Computed values

When Al1 Au2 Zr3 (Fd3̄m) (cell and coordinates from the r²SCAN meta-GGA) is calculated with LAK + Boltzmann transport with a constant relaxation time (remark: the same calculation in r2SCAN missed its lab check on Hall coefficients for a constant mean free path), the initial slope dρ_H/dB of the ordinary Hall resistivity at 295 K (negative if electron-like) is 16.2 ×10⁻¹⁰ m³/C.
When Al4 Ba7 Ge9 (Fmm2) (r2SCAN-relaxed structure, c < a < b) is calculated with HSE06 + Boltzmann transport with a constant mean free path (remark: the same calculation in r2SCAN missed its lab check; so anisotropic that a polycrystal's value can lie far from the mean), the ordinary R_H at 295 K (H ∥ a, low-field limit, negative if electron-like) is 10.8 ×10⁻¹⁰ m³/C, the ordinary R_H (B ∥ b, B → 0, 295 K) is 2.84 ×10⁻¹⁰ m³/C, the normal Hall coefficient at 295 K in a weak magnetic field parallel to c (negative for n-type conduction) is -35.0 ×10⁻¹⁰ m³/C and the direction-averaged ordinary low-field Hall coefficient R_H at 295 K (negative for electrons) is -7.11 ×10⁻¹⁰ m³/C.
When orthorhombic BaNi₂P₄ (r²SCAN geometry, a < b < c setting) is calculated with HSE06 + Boltzmann transport with a constant mean free path (remark: the same calculation in r2SCAN missed its lab check), the ordinary R_H at 295 K (H ∥ a, low-field limit, negative if electron-like) is 5.17 ×10⁻¹⁰ m³/C, the ordinary R_H (B ∥ b, B → 0, 295 K) is 9.60 ×10⁻¹⁰ m³/C, the normal Hall coefficient at 295 K in a weak magnetic field parallel to c (negative for n-type conduction) is 4.56 ×10⁻¹⁰ m³/C and the direction-averaged ordinary low-field Hall coefficient R_H at 295 K (negative for electrons) is 6.44 ×10⁻¹⁰ m³/C.
When fcc La (Fm3̄m) (cell and coordinates from the r²SCAN meta-GGA) is calculated with r2SCAN + SOC + Boltzmann transport with a constant relaxation time (remark: the same calculation in r2SCAN missed its lab check on Hall coefficients for a constant mean free path; the structure isn't fully relaxed; the lattice has imaginary phonons at 295 K in one or more functionals), the initial slope dρ_H/dB of the ordinary Hall resistivity at 295 K (negative if electron-like) is -0.305 ×10⁻¹⁰ m³/C.
When Ba1 Pd1 Si1 (P2₁3) (cell and coordinates from the r²SCAN meta-GGA) is calculated with HSE06 + Boltzmann transport with a constant relaxation time (remark: the same calculation in r2SCAN missed its lab check on Hall coefficients for a constant mean free path), the initial slope dρ_H/dB of the ordinary Hall resistivity at 295 K (negative if electron-like) is 13.0 ×10⁻¹⁰ m³/C.
We ran r2SCAN + Boltzmann transport with electron-phonon scattering on Ga1 Li2 Pt1 (F4̄3m) (remark: this method missed its lab check on Hall coefficients for a constant mean free path) and found that its initial slope dρ_H/dB of the ordinary Hall resistivity at 295 K (negative if electron-like) is 0.788 ×10⁻¹⁰ m³/C and its 295 K carrier Hall mobility (phonon scattering only) is 9.2 cm² V⁻¹ s⁻¹.
We ran r2SCAN + Boltzmann transport with a constant relaxation time on Au3 Li1 Sn4 (P6₃mc) (cell and coordinates from the r²SCAN meta-GGA) (remark: this method missed its lab check on Hall coefficients for a constant mean free path; so anisotropic that a polycrystal's value can lie far from the mean) and found that its ordinary R_H at 295 K (H ∥ a, low-field limit, negative if electron-like) is 2.73 ×10⁻¹⁰ m³/C, its normal Hall coefficient at 295 K in a weak magnetic field parallel to c (negative for n-type conduction) is 5.08 ×10⁻¹⁰ m³/C and its direction-averaged ordinary low-field Hall coefficient R_H at 295 K (negative for electrons) is 3.52 ×10⁻¹⁰ m³/C.
We ran LAK + Boltzmann transport with a constant relaxation time on In1 La2 Rh2 (P4/mbm) (cell and coordinates from the r²SCAN meta-GGA) (remark: the same calculation in r2SCAN missed its lab check on Hall coefficients for a constant mean free path) and found that its ordinary R_H at 295 K (H ∥ a, low-field limit, negative if electron-like) is -5.27 ×10⁻¹⁰ m³/C, its normal Hall coefficient at 295 K in a weak magnetic field parallel to c (negative for n-type conduction) is -12.8 ×10⁻¹⁰ m³/C and its direction-averaged ordinary low-field Hall coefficient R_H at 295 K (negative for electrons) is -7.79 ×10⁻¹⁰ m³/C.
We ran LAK + Boltzmann transport with a constant relaxation time on Au3Zn (Cmce) (r2SCAN structure, axes c < b < a) (remark: the same calculation in r2SCAN missed its lab check on Hall coefficients for a constant mean free path) and found that its ordinary R_H at 295 K (H ∥ a, low-field limit, negative if electron-like) is 0.453 ×10⁻¹⁰ m³/C, its ordinary R_H (B ∥ b, B → 0, 295 K) is 4.36 ×10⁻¹⁰ m³/C, its normal Hall coefficient at 295 K in a weak magnetic field parallel to c (negative for n-type conduction) is 2.19 ×10⁻¹⁰ m³/C and its direction-averaged ordinary low-field Hall coefficient R_H at 295 K (negative for electrons) is 2.33 ×10⁻¹⁰ m³/C.
We ran LAK + Boltzmann transport with a constant mean free path on Ge1 Ir1 Ti1 (Pnma) (r2SCAN-optimized geometry with lattice parameters b < a < c) (remark: the same calculation in r2SCAN missed its lab check) and found that its ordinary R_H at 295 K (H ∥ a, low-field limit, negative if electron-like) is -1.47 ×10⁻¹⁰ m³/C, its ordinary R_H (B ∥ b, B → 0, 295 K) is 0.613 ×10⁻¹⁰ m³/C, its normal Hall coefficient at 295 K in a weak magnetic field parallel to c (negative for n-type conduction) is -0.677 ×10⁻¹⁰ m³/C and its direction-averaged ordinary low-field Hall coefficient R_H at 295 K (negative for electrons) is -0.512 ×10⁻¹⁰ m³/C.
When Sc4Ru7Ge6 (Im-3m) (r2SCAN structure) is calculated with r2SCAN + Boltzmann transport with a constant mean free path (remark: this method missed its lab check; the mean Hall coefficient's sign depends on the scattering that is assumed; the bands' parts of the mean Hall coefficient nearly cancel, so unequal scattering could change even its sign), the initial slope dρ_H/dB of the ordinary Hall resistivity at 295 K (negative if electron-like) is 1.35 ×10⁻¹⁰ m³/C.
When As2 Ba1 Pd2 (P4/mmm) (cell and coordinates from the r²SCAN meta-GGA) is calculated with HSE06 + Boltzmann transport with a constant relaxation time (remark: the same calculation in r2SCAN missed its lab check on Hall coefficients for a constant mean free path), the ordinary R_H at 295 K (H ∥ a, low-field limit, negative if electron-like) is 3.44 ×10⁻¹⁰ m³/C, the normal Hall coefficient at 295 K in a weak magnetic field parallel to c (negative for n-type conduction) is -0.495 ×10⁻¹⁰ m³/C and the direction-averaged ordinary low-field Hall coefficient R_H at 295 K (negative for electrons) is 2.13 ×10⁻¹⁰ m³/C.
We ran HSE06 + Boltzmann transport with a constant relaxation time on La1 Pd1 Sn1 (P6̄2m) (cell and coordinates from the r²SCAN meta-GGA) (remark: the same calculation in r2SCAN missed its lab check on Hall coefficients for a constant mean free path; so anisotropic that a polycrystal's value can lie far from the mean) and found that its ordinary R_H at 295 K (H ∥ a, low-field limit, negative if electron-like) is 5.93 ×10⁻¹⁰ m³/C, its normal Hall coefficient at 295 K in a weak magnetic field parallel to c (negative for n-type conduction) is -18.8 ×10⁻¹⁰ m³/C and its direction-averaged ordinary low-field Hall coefficient R_H at 295 K (negative for electrons) is -2.32 ×10⁻¹⁰ m³/C.
We ran r2SCAN + Boltzmann transport with electron-phonon scattering on Au1 Ga1 (Pnma) (b is the shortest and c the longest lattice vector) (remark: this method missed its lab check on Hall coefficients for a constant mean free path; so anisotropic that a polycrystal's value can lie far from the mean; may not be converged) and found that its ordinary R_H at 295 K (H ∥ a, low-field limit, negative if electron-like) is 0.354 ×10⁻¹⁰ m³/C, its ordinary R_H (B ∥ b, B → 0, 295 K) is -0.652 ×10⁻¹⁰ m³/C, its normal Hall coefficient at 295 K in a weak magnetic field parallel to c (negative for n-type conduction) is -0.210 ×10⁻¹⁰ m³/C, its direction-averaged ordinary low-field Hall coefficient R_H at 295 K (negative for electrons) is -0.169 ×10⁻¹⁰ m³/C and its phonon-limited Hall mobility at 295 K from direction-averaged transport coefficients is 1.2 cm² V⁻¹ s⁻¹.
When N1 Ta2 (P3̄1m) (cell and coordinates from the r²SCAN meta-GGA) is calculated with r2SCAN + SOC + Boltzmann transport with a constant relaxation time (remark: the same calculation in r2SCAN missed its lab check on Hall coefficients for a constant mean free path; so anisotropic that a polycrystal's value can lie far from the mean), the ordinary R_H at 295 K (H ∥ a, low-field limit, negative if electron-like) is -0.756 ×10⁻¹⁰ m³/C, the normal Hall coefficient at 295 K in a weak magnetic field parallel to c (negative for n-type conduction) is 1.84 ×10⁻¹⁰ m³/C and the direction-averaged ordinary low-field Hall coefficient R_H at 295 K (negative for electrons) is 0.111 ×10⁻¹⁰ m³/C.
We ran r2SCAN + SOC + Boltzmann transport with a constant relaxation time on Ga9 Pt2 Y3 (Immm) (r²SCAN geometry, a < b < c setting) (remark: the same calculation in r2SCAN missed its lab check on Hall coefficients for a constant mean free path; a component's sign depends on the scattering that is assumed; so anisotropic that a polycrystal's value can lie far from the mean) and found that its ordinary R_H at 295 K (H ∥ a, low-field limit, negative if electron-like) is 1.38 ×10⁻¹⁰ m³/C, its ordinary R_H (B ∥ b, B → 0, 295 K) is 2.12 ×10⁻¹⁰ m³/C, its normal Hall coefficient at 295 K in a weak magnetic field parallel to c (negative for n-type conduction) is 1.30 ×10⁻¹⁰ m³/C and its direction-averaged ordinary low-field Hall coefficient R_H at 295 K (negative for electrons) is 1.60 ×10⁻¹⁰ m³/C.
We ran LAK + Boltzmann transport with a constant relaxation time on ScNi2Ga (Fm-3m) (r2SCAN structure) (remark: the same calculation in r2SCAN missed its lab check on Hall coefficients for a constant mean free path) and found that its initial slope dρ_H/dB of the ordinary Hall resistivity at 295 K (negative if electron-like) is 1.09 ×10⁻¹⁰ m³/C.
When B1 Sn3 Zr5 (P6₃/mcm) (cell and coordinates from the r²SCAN meta-GGA) is calculated with r2SCAN + SOC + Boltzmann transport with a constant relaxation time (remark: the same calculation in r2SCAN missed its lab check on Hall coefficients for a constant mean free path; the mean Hall coefficient's sign depends on the scattering that is assumed; so anisotropic that a polycrystal's value can lie far from the mean), the ordinary R_H at 295 K (H ∥ a, low-field limit, negative if electron-like) is 1.58 ×10⁻¹⁰ m³/C, the normal Hall coefficient at 295 K in a weak magnetic field parallel to c (negative for n-type conduction) is -1.86 ×10⁻¹⁰ m³/C and the direction-averaged ordinary low-field Hall coefficient R_H at 295 K (negative for electrons) is 0.431 ×10⁻¹⁰ m³/C.
We ran LAK + Boltzmann transport with a constant relaxation time on Nb3 Si2 (P4/mbm) (cell and coordinates from the r²SCAN meta-GGA) (remark: the same calculation in r2SCAN missed its lab check on Hall coefficients for a constant mean free path) and found that its ordinary R_H at 295 K (H ∥ a, low-field limit, negative if electron-like) is -4.34 ×10⁻¹⁰ m³/C, its normal Hall coefficient at 295 K in a weak magnetic field parallel to c (negative for n-type conduction) is -5.64 ×10⁻¹⁰ m³/C and its direction-averaged ordinary low-field Hall coefficient R_H at 295 K (negative for electrons) is -4.78 ×10⁻¹⁰ m³/C.
We ran LAK + Boltzmann transport with a constant mean free path on Sc3PbC (Pm-3m) (r2SCAN structure) (remark: the same calculation in r2SCAN missed its lab check) and found that its initial slope dρ_H/dB of the ordinary Hall resistivity at 295 K (negative if electron-like) is -3.96 ×10⁻¹⁰ m³/C.
We ran PBEsol + Boltzmann transport with a constant relaxation time on Nb5 Te4 (I4/m) (cell and coordinates from the r²SCAN meta-GGA) (remark: the same calculation in r2SCAN missed its lab check on Hall coefficients for a constant mean free path; the mean Hall coefficient's sign depends on the scattering that is assumed) and found that its ordinary R_H at 295 K (H ∥ a, low-field limit, negative if electron-like) is -2.99 ×10⁻¹⁰ m³/C, its normal Hall coefficient at 295 K in a weak magnetic field parallel to c (negative for n-type conduction) is -4.09 ×10⁻¹⁰ m³/C and its direction-averaged ordinary low-field Hall coefficient R_H at 295 K (negative for electrons) is -3.36 ×10⁻¹⁰ m³/C.
When Ga4 Ti2 Zr1 (I4/mmm) (cell and coordinates from the r²SCAN meta-GGA) is calculated with LAK + Boltzmann transport with a constant mean free path (remark: the same calculation in r2SCAN missed its lab check; so anisotropic that a polycrystal's value can lie far from the mean), the ordinary R_H at 295 K (H ∥ a, low-field limit, negative if electron-like) is 3.02 ×10⁻¹⁰ m³/C, the normal Hall coefficient at 295 K in a weak magnetic field parallel to c (negative for n-type conduction) is 1.49 ×10⁻¹⁰ m³/C and the direction-averaged ordinary low-field Hall coefficient R_H at 295 K (negative for electrons) is 2.51 ×10⁻¹⁰ m³/C.
When SrPd2As2 (I4/mmm) (r2SCAN structure) is calculated with HSE06 + Boltzmann transport with a constant relaxation time (remark: the same calculation in r2SCAN missed its lab check on Hall coefficients for a constant mean free path; a component's sign depends on the scattering that is assumed), the ordinary R_H at 295 K (H ∥ a, low-field limit, negative if electron-like) is -0.133 ×10⁻¹⁰ m³/C, the normal Hall coefficient at 295 K in a weak magnetic field parallel to c (negative for n-type conduction) is -0.666 ×10⁻¹⁰ m³/C and the direction-averaged ordinary low-field Hall coefficient R_H at 295 K (negative for electrons) is -0.310 ×10⁻¹⁰ m³/C.
When As1 Hg1 K1 (P6₃/mmc) (cell and coordinates from the r²SCAN meta-GGA) is calculated with LAK + Boltzmann transport with a constant mean free path (remark: the same calculation in r2SCAN missed its lab check; without dispersion, so weakly bound layers or chains may lie too far apart; its Fermi surface is small, so slight doping could change this greatly; it has a gap, or nearly one, in some functional, so may be no metal; the mean Hall coefficient's sign depends on the scattering that is assumed; may not be converged; so anisotropic that a polycrystal's value can lie far from the mean), the ordinary R_H at 295 K (H ∥ a, low-field limit, negative if electron-like) is 559 ×10⁻¹⁰ m³/C, the normal Hall coefficient at 295 K in a weak magnetic field parallel to c (negative for n-type conduction) is -568 ×10⁻¹⁰ m³/C and the direction-averaged ordinary low-field Hall coefficient R_H at 295 K (negative for electrons) is 183 ×10⁻¹⁰ m³/C.